DFT results

When Hf₄AgN₂S [P6̄m2] is calculated with optB88-vdW, the DOS within ~0.2 eV of EF is 0.475 states/eV per atom. When CaZn [Pm3̄m] is calculated with BLYP, the DOS within ~0.2 eV of EF is 0.678 states/eV per atom, the mean Fermi speed is 6.163 10⁵ m/s, the Drude plasma energy ħω_p averaged over directions is 5.787 eV and the directionally averaged resistivity–mean free path product is 11.08 10⁻¹⁶ Ω m². We ran DFT (PBEsol) on MgPtPdGe [Pmmm] and found that its DOS within ~0.2 eV of EF is 0.456 states/eV per atom, its mean Fermi speed is 6.186 10⁵ m/s, its Hill-averaged shear modulus GH is 35.15 GPa, its E_Hill is 97.70 GPa, its Drude plasma energy ħω_p averaged over directions is 6.572 eV and its directionally averaged resistivity–mean free path product is 9.664 10⁻¹⁶ Ω m². We ran DFT (PBEsol) on CuMg₃Zn₂ [Amm2] and found that its DOS within ~0.2 eV of EF is 0.314 states/eV per atom. When LaAl [Pm3̄m] (constrained to the YAl lattice) is calculated with HSE06 hybrid DFT, the DOS within ~0.2 eV of EF is 0.211 states/eV per atom and the mean Fermi speed is 6.137 10⁵ m/s. When Fe₃Al₂Pb [P6̄m2] is calculated with DFT-LDA, the DOS within ~0.2 eV of EF is 0.460 states/eV per atom, the spin polarisation near the Fermi level is -32.43 % and the highest spin moment of any atom is 1.868 Bohr magnetons. We ran r2SCAN meta-GGA on CuHfP₂ [P4/nmm] (remark: doubtful: the average over energy may be far from the value at the Fermi level itself, and can even change the other way) and found that its DOS within ~0.2 eV of EF is 0.282 states/eV per atom. When Nb2Cr3Mo [R-3m] is calculated with r2SCAN+SOC, the DOS within ~0.2 eV of EF is 1.058 states/eV per atom. We ran OFR2 on AgInS2 [P3m1] and found that its DOS within ~0.2 eV of EF is 0.174 states/eV per atom. We ran r2SCAN meta-GGA on Co2C [Pnnm] (+2.4% uniaxial strain along [100]) and found that its DOS within ~0.2 eV of EF is 0.958 states/eV per atom, its E(ε) − E(0) is 3.554 meV per atom and its σ_uniaxial (tensile > 0) is 5.331 GPa. When MnNiP₄ [P2/m] is calculated with AM05, the DOS within ~0.2 eV of EF is 0.179 states/eV per atom. We ran AM05+SOC on VIr [Pm-3m] and found that its DOS within ~0.2 eV of EF is 1.653 states/eV per atom, its highest spin moment of any atom is 1.129 Bohr magnetons and its largest orbital moment magnitude on any atom is 0.051 Bohr magnetons. We ran vdW-DF3-opt2 on TaNb₃Se₂ [P4mm] (-1.5% (001) biaxial strain) and found that its DOS within ~0.2 eV of EF is 0.720 states/eV per atom, its E(ε) − E(0) is 9.526 meV per atom and its ⟨σ∥⟩ (tension positive) is -4.907 GPa. When CaBi₂ [P2₁/m] (constrained to the CaSb₂ lattice) is calculated with HSE06 hybrid DFT (remark: doubtful: a control may not isolate what it is meant to, or may not be quite as described), the DOS within ~0.2 eV of EF is 0.264 states/eV per atom. We ran DFT-LDA on SrPd₂Sn₂ [I4/mmm] and found that its DOS within ~0.2 eV of EF is 0.552 states/eV per atom. When CaAg₂GaS₄ [I4̄2m] (constrained to the SrAg₂GaS₄ lattice) is calculated with HISS, the DOS within ~0.2 eV of EF is 0.299 states/eV per atom. When BaAu₂Ga [R3̄m] (constrained to the BaCu₂Ga lattice) is calculated with r2SCAN meta-GGA, the DOS within ~0.2 eV of EF is 0.441 states/eV per atom, the mean Fermi speed is 7.464 10⁵ m/s, the Drude plasma energy ħω_p averaged over directions is 6.036 eV, the ab-plane unscreened plasma frequency is 7.089 eV, the directionally averaged resistivity–mean free path product is 12.43 10⁻¹⁶ Ω m² and the basal-plane ρλ is 9.366 10⁻¹⁶ Ω m². We ran HSE06 hybrid DFT on MoCuNi₂ [Pmm2] and found that its DOS within ~0.2 eV of EF is 0.602 states/eV per atom and its mean Fermi speed is 3.965 10⁵ m/s. We ran MS-B86bl on Zr₃CN [R32] and found that its DOS within ~0.2 eV of EF is 0.752 states/eV per atom. We ran vdW-DF3-opt2 on LaPt₂Al₂ [P4/mmm] and found that its DOS within ~0.2 eV of EF is 0.617 states/eV per atom. We ran HSE06 hybrid DFT on ScZrCoZn [P4mm] (+1.5% shear deformation between [001] and [100]) and found that its DOS within ~0.2 eV of EF is 0.445 states/eV per atom, its spin polarisation near the Fermi level is -8.91 %, its highest spin moment of any atom is 1.787 Bohr magnetons, its E(ε) − E(0) is 1.014 meV per atom and its shear stress is 1.198 GPa. When HfNi₅ [Cmmm] (ε_biax = +3% in the (100) plane, all other strains zero) is calculated with rev-vdW-DF2 (remark: doubtful: the average over energy may be far from the value at the Fermi level itself, and can even change the other way), the DOS within ~0.2 eV of EF is 1.089 states/eV per atom. We ran DFT (PBEsol) on In₂GaBi₃ [I4̄m2] and found that its DOS within ~0.2 eV of EF is 0.125 states/eV per atom, its Hill-averaged shear modulus GH is 15.02 GPa, its E_Hill is 39.76 GPa, its elastic stiffness coefficient c11 is 59.84 GPa, its elastic stiffness coefficient c12 is 21.77 GPa and its elastic stiffness coefficient c13 is 31.03 GPa. When Ba₂Zn₄AlGaGe₂ [Amm2] is calculated with r2SCAN meta-GGA, the DOS within ~0.2 eV of EF is 0.344 states/eV per atom. We ran DFT (PBEsol) on Al₄AuCu [I422] (remark: doubtful) and found that its DOS within ~0.2 eV of EF is 0.362 states/eV per atom. We ran SCAN on WVGe2Si2 [Cm] and found that its DOS within ~0.2 eV of EF is 0.339 states/eV per atom. When B2 ZnMn [Pm3̄m] is calculated with r2SCAN+SOC, the DOS within ~0.2 eV of EF is 0.483 states/eV per atom, the highest spin moment of any atom is 3.821 Bohr magnetons and the largest orbital moment magnitude on any atom is 0.002 Bohr magnetons. As measured, Mn0.50Zn0.50 (alloy, β1, CsCl type, Pm-3m) has an ordered moment of 3.4 μB (for Mn, canted, total Mn moment, neutron diffraction). When MoRu2 [I4/mmm] is calculated with HISS+SOC, the DOS within ~0.2 eV of EF is 1.007 states/eV per atom and the mean Fermi speed is 4.879 10⁵ m/s. When Ag₂AlSn [P4/mmm] is calculated with r2SCAN+SOC, the DOS within ~0.2 eV of EF is 0.294 states/eV per atom. When La4PAsSb2 [P2/m] is calculated with DFT (PBEsol), the DOS within ~0.2 eV of EF is 0.149 states/eV per atom, the Hill-averaged shear modulus GH is 35.97 GPa, the E_Hill is 91.11 GPa, the VRH Poisson's ratio is 0.267, the polycrystalline longitudinal sound velocity is 4.279 km/s and the vt (polycrystal) is 2.414 km/s. We ran DFT (PBEsol) on YZrF₆ [Fm3̄m] and found that its DOS within ~0.2 eV of EF is 0.849 states/eV per atom. We ran PBEsol+SOC on LuRh₂PtB [P4/mmm] and found that its DOS within ~0.2 eV of EF is 0.056 states/eV per atom.